Computed values

* a-SiO$_{2}$ with 2.1 OSiMe3/nm² and 2.1 OH/nm², etch step (*O)3Si(OH) + HF(g) + H2O(g) → (*O)3SiF + H2O(g) + H2O(g) (HF replacing OH, with H2O as the proton's relay), at the silicon atom originally bound to oxygen at 1.60, 1.61, 1.62 and 1.65 Å, with the 1.62 Å bond being cleaved, 1.45 nm² slab model: HSE06-D3(BJ)//r2SCAN+rVV10 with a ωB97M-V cluster correction (remark: r2SCAN+rVV10 missed its lab check on barriers; one patch of a glass that a learned potential made; one site of one small amorphous model) energy barrier from the adsorbed reactants to the transition state 0.90 eV, ΔE$_{TS}$ vs. isolated reactants -0.17 eV, E$_{a}$,rev (from adsorbed products) 0.91 eV, ΔE$_{overall}$ (maximum of later-state minus earlier-state energy, incl. desorption) 1.07 eV